Simulation summary

r2SCAN meta-GGA run on chalcopyrite AgAlS2 (space group I-42d), Mo substituting for Ag, 1 in 8 finished: calculated E_LUMO − E_HOMO = 0.509 eV
HSE06 hybrid DFT run on RbCdCrCl6 (space group P312), Ti substituting for Cr, 1 in 6 finished: calculated largest eigenvalue gap in the neighborhood of the Fermi level = 2.595 eV, calculated E_LUMO − E_HOMO = 2.595 eV, M_tot per cell = 16 μ_B, largest on-site spin moment = 2.888 μ_B
HSE06 hybrid DFT run on monoclinic SnPbSTe (space group Cm) finished: calculated direct gap Eg,dir = 0.825 eV
r2SCAN meta-GGA run on orthorhombic titanium ruthenium phosphide TiRu₃P₂ (space group Pmc2₁), V_Ru⁰ (site 2 of 3), 24 atoms/cell finished: DOS near EF (about ±0.4 eV) = 0.550 states/eV per atom
r2SCAN meta-GGA run on orthorhombic Ga₃P₂As (space group Pmn2₁), V_Ga⁰ (next to 3 As and 1 P), 24 atoms/cell finished: average nearest-neighbor outward relaxation at the defect site = -0.143 Å, largest displacement of a host atom = 0.268 Å
r2SCAN+D3(BJ) run on AgBSe₂, Ge_B in a sheet, on 1 of 8 sublattice sites (remark: doubtful: it includes the strain energy of another functional's geometry) finished: substitutional energy = 0.66 eV
HSE06 hybrid DFT run on orthorhombic Ti₃Zn₂Ga intermetallic (space group Cmmm), (100)-oriented surface, 5.9 Å thick film finished: calculated Eg = 0.00 eV
optPBE-vdW run on Zr6GaBi2 (space group P-62m), (10-10) surface, 19.9 Å film finished: workfunction = 3.84 eV